{"compound": "K2NaCuF6", "space_group": "Fm-3m", "method": "DFT-r2SCAN", "mean on-site interatomic force constant (IFC) for K [N/m]": 33, "mean on-site interatomic force constant (IFC) for Na [N/m]": 85, "mean on-site interatomic force constant (IFC) for Cu [N/m]": 428, "mean on-site interatomic force constant (IFC) for F [N/m]": 106}
{"compound": "ZnBeS2", "space_group": "P3m1", "method": "DFT-r2SCAN", "mean on-site interatomic force constant (IFC) for Zn [N/m]": 138, "mean on-site interatomic force constant (IFC) for Be [N/m]": 112, "mean on-site interatomic force constant (IFC) for S [N/m]": 173}
{"compound": "In3GeO6", "space_group": "Cmc21", "method": "DFT-r2SCAN", "mean on-site interatomic force constant (IFC) for In [N/m]": 188, "mean on-site interatomic force constant (IFC) for Ge [N/m]": 491, "mean on-site interatomic force constant (IFC) for O [N/m]": 167}
{"compound": "Cr3AlB4", "space_group": "Pmmm", "method": "DFT-r2SCAN", "mean on-site interatomic force constant (IFC) for Cr [N/m]": 270, "mean on-site interatomic force constant (IFC) for Al [N/m]": 173, "mean on-site interatomic force constant (IFC) for B [N/m]": 291}
{"compound": "Ca6Cu2Sn7", "space_group": "C2/m", "method": "DFT-r2SCAN", "mean on-site interatomic force constant (IFC) for Ca [N/m]": 58, "mean on-site interatomic force constant (IFC) for Cu [N/m]": 60, "mean on-site interatomic force constant (IFC) for Sn [N/m]": 84}
{"compound": "ZnAuF5", "space_group": "P-1", "method": "DFT-r2SCAN", "mean on-site interatomic force constant (IFC) for Zn [N/m]": 179, "mean on-site interatomic force constant (IFC) for Au [N/m]": 558, "mean on-site interatomic force constant (IFC) for F [N/m]": 143}
{"compound": "Li3Gd(BO3)2", "space_group": "P21/c", "method": "DFT-r2SCAN", "mean on-site interatomic force constant (IFC) for Li [N/m]": 83, "mean on-site interatomic force constant (IFC) for Gd [N/m]": 247, "mean on-site interatomic force constant (IFC) for B [N/m]": 626, "mean on-site interatomic force constant (IFC) for O [N/m]": 314}
{"compound": "Ag2GaS3", "space_group": "Cc", "method": "DFT-r2SCAN", "mean on-site interatomic force constant (IFC) for Ag [N/m]": 63, "mean on-site interatomic force constant (IFC) for Ga [N/m]": 161, "mean on-site interatomic force constant (IFC) for S [N/m]": 129}
{"compound": "MgZr(BO3)2", "space_group": "R-3", "method": "DFT-r2SCAN", "mean on-site interatomic force constant (IFC) for Mg [N/m]": 138, "mean on-site interatomic force constant (IFC) for Zr [N/m]": 337, "mean on-site interatomic force constant (IFC) for B [N/m]": 613, "mean on-site interatomic force constant (IFC) for O [N/m]": 331}
{"compound": "BaNd2NiO5", "space_group": "Immm", "method": "r2SCAN+U", "mean on-site interatomic force constant (IFC) for Ba [N/m]": 68, "mean on-site interatomic force constant (IFC) for Nd [N/m]": 246, "mean on-site interatomic force constant (IFC) for Ni [N/m]": 216, "mean on-site interatomic force constant (IFC) for O [N/m]": 138}
{"compound": "CsNdO2", "space_group": "P63/mmc", "method": "DFT-r2SCAN", "mean on-site interatomic force constant (IFC) for Cs [N/m]": 55, "mean on-site interatomic force constant (IFC) for Nd [N/m]": 187, "mean on-site interatomic force constant (IFC) for O [N/m]": 99}
{"compound": "ordered Mg0.25Zn0.75F2", "space_group": "Cm", "method": "DFT-r2SCAN", "mean on-site interatomic force constant (IFC) for Mg [N/m]": 193, "mean on-site interatomic force constant (IFC) for Zn [N/m]": 186, "mean on-site interatomic force constant (IFC) for F [N/m]": 117}
{"compound": "Li3Ni2SbO6", "space_group": "C2/m", "method": "r2SCAN+U", "mean on-site interatomic force constant (IFC) for Li [N/m]": 44, "mean on-site interatomic force constant (IFC) for Ni [N/m]": 223, "mean on-site interatomic force constant (IFC) for Sb [N/m]": 617, "mean on-site interatomic force constant (IFC) for O [N/m]": 201}
{"compound": "Dy2W3O12", "space_group": "C2/c", "method": "DFT-r2SCAN", "mean on-site interatomic force constant (IFC) for Dy [N/m]": 205, "mean on-site interatomic force constant (IFC) for W [N/m]": 933, "mean on-site interatomic force constant (IFC) for O [N/m]": 275}
{"compound": "Sr7H12Cl2", "space_group": "P-6", "method": "DFT-r2SCAN", "mean on-site interatomic force constant (IFC) for Sr [N/m]": 95, "mean on-site interatomic force constant (IFC) for H [N/m]": 42, "mean on-site interatomic force constant (IFC) for Cl [N/m]": 48}
{"compound": "KCu2VS4", "space_group": "Ama2", "method": "DFT-r2SCAN", "mean on-site interatomic force constant (IFC) for K [N/m]": 13, "mean on-site interatomic force constant (IFC) for Cu [N/m]": 100, "mean on-site interatomic force constant (IFC) for V [N/m]": 383, "mean on-site interatomic force constant (IFC) for S [N/m]": 154}
{"compound": "hexagonal Li3Sb", "space_group": "P63/mmc", "method": "DFT-r2SCAN", "mean on-site interatomic force constant (IFC) for Li [N/m]": 37, "mean on-site interatomic force constant (IFC) for Sb [N/m]": 84}
{"compound": "Ba2SeF2", "space_group": "I4/mmm", "method": "r2SCAN+rVV10", "mean on-site interatomic force constant (IFC) for Ba [N/m]": 99, "mean on-site interatomic force constant (IFC) for Se [N/m]": 52, "mean on-site interatomic force constant (IFC) for F [N/m]": 67}
{"compound": "BiCu3Se4", "space_group": "Pmn21", "method": "DFT-r2SCAN", "mean on-site interatomic force constant (IFC) for Bi [N/m]": 114, "mean on-site interatomic force constant (IFC) for Cu [N/m]": 76, "mean on-site interatomic force constant (IFC) for Se [N/m]": 105}
{"compound": "CsLi2Cl3", "space_group": "Pbcn", "method": "r2SCAN+rVV10", "mean on-site interatomic force constant (IFC) for Cs [N/m]": 23, "mean on-site interatomic force constant (IFC) for Li [N/m]": 53, "mean on-site interatomic force constant (IFC) for Cl [N/m]": 51}
{"compound": "KCuS", "space_group": "Pnma", "method": "r2SCAN+rVV10", "mean on-site interatomic force constant (IFC) for K [N/m]": 33, "mean on-site interatomic force constant (IFC) for Cu [N/m]": 122, "mean on-site interatomic force constant (IFC) for S [N/m]": 137}
{"compound": "KAmSe4", "space_group": "P4/nbm", "method": "r2SCAN+rVV10", "mean on-site interatomic force constant (IFC) for K [N/m]": 32, "mean on-site interatomic force constant (IFC) for Am [N/m]": 105, "mean on-site interatomic force constant (IFC) for Se [N/m]": 98}
{"compound": "Mg3MnO4", "space_group": "Pmmm", "method": "r2SCAN+U", "mean on-site interatomic force constant (IFC) for Mg [N/m]": 172, "mean on-site interatomic force constant (IFC) for Mn [N/m]": 171, "mean on-site interatomic force constant (IFC) for O [N/m]": 177}
{"compound": "NaLa(CO3)2", "space_group": "Pmc21", "method": "DFT-r2SCAN", "mean on-site interatomic force constant (IFC) for Na [N/m]": 55, "mean on-site interatomic force constant (IFC) for La [N/m]": 188, "mean on-site interatomic force constant (IFC) for C [N/m]": 896, "mean on-site interatomic force constant (IFC) for O [N/m]": 386}
{"compound": "MgZrNi2Sb2", "space_group": "I-42d", "method": "DFT-r2SCAN", "mean on-site interatomic force constant (IFC) for Mg [N/m]": 79, "mean on-site interatomic force constant (IFC) for Zr [N/m]": 195, "mean on-site interatomic force constant (IFC) for Ni [N/m]": 130, "mean on-site interatomic force constant (IFC) for Sb [N/m]": 166}
{"compound": "Ag2MnGeTe4", "space_group": "I-42m", "method": "r2SCAN+rVV10", "mean on-site interatomic force constant (IFC) for Ag [N/m]": 58, "mean on-site interatomic force constant (IFC) for Mn [N/m]": 79, "mean on-site interatomic force constant (IFC) for Ge [N/m]": 148, "mean on-site interatomic force constant (IFC) for Te [N/m]": 108}
{"compound": "TlPO3", "space_group": "P21/c", "method": "DFT-r2SCAN", "mean on-site interatomic force constant (IFC) for Tl [N/m]": 28, "mean on-site interatomic force constant (IFC) for P [N/m]": 990, "mean on-site interatomic force constant (IFC) for O [N/m]": 358}
{"compound": "SnTe2Se6", "space_group": "C2/m", "method": "r2SCAN+rVV10", "mean on-site interatomic force constant (IFC) for Sn [N/m]": 133, "mean on-site interatomic force constant (IFC) for Te [N/m]": 116, "mean on-site interatomic force constant (IFC) for Se [N/m]": 80}
{"compound": "NbO", "space_group": "Pm-3m", "method": "DFT-r2SCAN", "mean on-site interatomic force constant (IFC) for Nb [N/m]": 233, "mean on-site interatomic force constant (IFC) for O [N/m]": 209}
{"compound": "CaGe", "space_group": "Cmcm", "method": "DFT-r2SCAN", "mean on-site interatomic force constant (IFC) for Ca [N/m]": 69, "mean on-site interatomic force constant (IFC) for Ge [N/m]": 93}
{"compound": "YbI2", "space_group": "P-3m1", "method": "r2SCAN+rVV10", "mean on-site interatomic force constant (IFC) for Yb [N/m]": 74, "mean on-site interatomic force constant (IFC) for I [N/m]": 54}
{"compound": "Mg15Si", "space_group": "P-6m2", "method": "DFT-r2SCAN", "mean on-site interatomic force constant (IFC) for Mg [N/m]": 53, "mean on-site interatomic force constant (IFC) for Si [N/m]": 25}